Computed values

According to PBEsol+DMFT, a neutral O vacancy (6-fold site) in Na2TlFeO4 (P2/m) (32-atom cell) has a largest persistent d-electron local moment in the paramagnet of 4.738 μ_B and a highest instantaneous on-site magnetic moment of the d electrons of 4.762 μ_B.

According to HSE06 hybrid DFT, a neutral sulfur antisite on the selenium site (SSe) in Y8CSe3S4 (R-3m, no. 166) (simulation box of 32 atoms) has a density of states within about 0.4 eV of the Fermi energy of 0.300 states/eV per atom.